Simulation summary

## Si(100)-(2×1), with one OH and one H on each dimer, and every OH on the same side of the row, band of the Si-O stretch of OH bonded to Si (2 modes per cell) at the reacting site before the step O-H* + Hf(NEtMe)4 → O-Hf(NEtMe)3* + HNEtMe, 1.2 nm² cell
rev-vdW-DF2 results
intensity-weighted mean harmonic frequency: 783 1/cm